At the r²SCAN level, the Y3N2(01-18) surface (R-3m) shows a workfunction of 2.32 eV.
According to r²SCAN, the Al3Pd4Sc(11-20) surface (R-3m) has a workfunction of 4.36 eV.
According to r²SCAN, the (105) surface of Th5GeAs4 (Immm) has a workfunction of 3.04 eV.
According to r²SCAN, the (10-12) surface of Sc3Hf2Sb3 (P63/mcm) has a workfunction of 3.70 eV.
At the r²SCAN level, the (103) surface of La2PtO4 (I4/mmm) shows a workfunction of 4.90 eV.
According to r²SCAN+rVV10, the PbHgNa2(101) surface (Cmcm) has a workfunction of 3.32 eV.
According to r²SCAN, the SnRu(110) surface (P213) has a workfunction of 4.78 eV.
According to r²SCAN, the Ni6SiAs(112) surface (P4/mmm) (no spin) has a workfunction of 4.93 eV.
According to r²SCAN+rVV10, the Ir5Y6(011) surface (Immm) has a workfunction of 2.85 eV.
According to r²SCAN, the CrAs(10-10) surface (P63/mmc) has a workfunction of 5.30 eV.
At the r²SCAN level, the BiHg3Ca4(314) surface (I4/mmm) shows a workfunction of 3.07 eV.
At the r²SCAN+rVV10 level, the B20 CoSi(100) surface (P213) (no spin) shows a workfunction of 4.62 eV. As measured, CoSi (P213) has a work function of 4.87 eV (polycrystal).
At the r²SCAN level, the ZrGe2(001) surface (Cmcm) shows a workfunction of 4.25 eV.
At the r²SCAN level, the (100) surface of FePSe (P21/c) (no spin) shows a workfunction of 4.94 eV.
According to r²SCAN, the Au3Mg5Ba(010) surface (Cmcm) has a workfunction of 3.03 eV.
At the r²SCAN level, the InCu4Mn(11-20) surface (P63mc) shows a workfunction of 4.20 eV.
At the r²SCAN level, the Co2YB2(001) surface (I4/mmm) (no spin) shows a workfunction of 2.17 eV.
According to r²SCAN, the (001) surface of HfSiS (P4/nmm) has a workfunction of 4.69 eV.
At the r²SCAN level, the (301) surface of Cr8Re (I4/mmm) shows a workfunction of 4.82 eV.
At the r²SCAN level, the Al3Ti2Hf3(10-17) surface (R-3m) shows a workfunction of 3.74 eV.
At the r²SCAN level, the (2-1-12) surface of Ti4NbGe3 (P-31m) shows a workfunction of 4.04 eV.
According to r²SCAN, the Ir8Ta(301) surface (I4/mmm) has a workfunction of 5.32 eV.
At the r²SCAN level, the (010) surface of Hf2ZrC2 (C2/m) shows a workfunction of 3.28 eV.
At the r²SCAN level, the hcp Co(10-11) surface shows a workfunction of 4.76 eV. Experimentally, Co (hcp, P63/mmc) has a work function of 5 eV.
According to r²SCAN+rVV10, the BiZnCs(001) surface (P4/nmm) has a workfunction of 1.75 eV.
According to r²SCAN, the Rh7Cr3(100) surface (C2/m) has a workfunction of 4.30 eV.
According to r²SCAN+rVV10, the Nd2N(0001) surface (R-3m) has a workfunction of 3.74 eV.
At the r²SCAN level, the Al2Ag5Mg(110) surface (Immm) shows a workfunction of 3.88 eV.
According to r²SCAN, the Ni3YSi2(110) surface (Imma) (no spin) has a workfunction of 4.24 eV.
At the r²SCAN+rVV10 level, the Au3Ni(101) surface (P4/mmm) shows a workfunction of 4.96 eV.
At the r²SCAN level, the Ga3Fe2Mn4(310) surface (C2/m) shows a workfunction of 4.51 eV.
According to r²SCAN, the In2CuSm(112) surface (I4/mmm) has a workfunction of 3.96 eV.